Calculated properties

We ran HSE06 on Al substituting for Zn in cubic zinc orthotitanate (Fd-3m, No. 227) (1 of 8 replaced) and found that its net spin moment of the cell is 1 μB.
In experiments on MnCo2Ge (Fm-3m), the ordered moment is 3.61 μB (for Mn, spin moment, neutron scattering). We ran SOGGA on Heusler MnCo2Ge and found that its density of states within about 0.4 eV of the Fermi level is 0.410 states/eV per atom and its largest spin moment on one atom is 3.010 μB.
We ran r2SCAN on Pb substituting for In (site 1 of 5) in In5AlN4As2 (P3m1) (1 in 15) and found that its density of states within about 0.4 eV of the Fermi level is 0.136 states/eV per atom.
We ran evGW@r²SCAN on tetragonal MgTl2SnS4 (I-42m, No. 121) and found that its computed widest gap near the Fermi level is 2.084 eV and its computed gap between filled and empty levels is 2.084 eV.
When the neutral Sn self-interstitial in rhombohedral HfSn3S7Se (R3m, No. 160) (24-site supercell) is calculated with HSE06, the computed gap between filled and empty levels is 0.000 eV.
We ran PBEsol on tetragonal V7Ge (1 0 0) (I4/mmm, No. 139) (10.5 Å slab) and found that its work function is 4.67 eV.
We ran r2SCAN on NbCrGaC (P63mc) and found that its density of states within about 0.2 eV of the Fermi level is 0.614 states/eV per atom, its shear modulus (Hill average) is 104.1 GPa, its Young's modulus (Hill average) is 263.2 GPa, its elastic constant C11 is 298.7 GPa, its elastic constant C12 is 96.91 GPa and its elastic constant C13 is 150.0 GPa.
When monoclinic Co3Ni4Al7 (Pm, No. 6) is calculated with HSE06, the density of states within about 0.4 eV of the Fermi level is 0.317 states/eV per atom.
We ran SG4 on cubic W4Ir3RhNi16 (P-43m, No. 215) and found that its density of states within about 0.4 eV of the Fermi level is 1.056 states/eV per atom.
When rhombohedral HfZrTaSe6 (R3, No. 146) is calculated with HSE06+D3(BJ), the density of states within about 0.4 eV of the Fermi level is 0.319 states/eV per atom.
We ran r2SCAN on monoclinic Pb2SnSe3 (C2/m, No. 12) and found that its formation energy is -0.59 eV/atom.
When Hg substituting for Al in ZrAgAl (P63/mmc) (1 in 12) is calculated with HSE06, the density of states within about 0.4 eV of the Fermi level is 0.567 states/eV per atom.